Calculated properties

* CoAs₂O₆ (P3̄1m): r2SCAN+U energy above hull 0.0 meV/atom, density 5.66 g/cm³